- H-terminated Ge(111) surface, one H atop each top Ge atom, after Cl substitution of 4.8 H nm⁻², 1.25 nm² supercell: r²SCAN+rVV10 (remark: from a provisional projection) initial mean ICOHP of intact Ge–Ge backbonds, surface Ge later bonded to 1 added Cl -5.29 eV, back-bond strength as mean ICOHP after modification, intact Ge–Ge bonds of surface Ge bonded to 1 added Cl -5.29 eV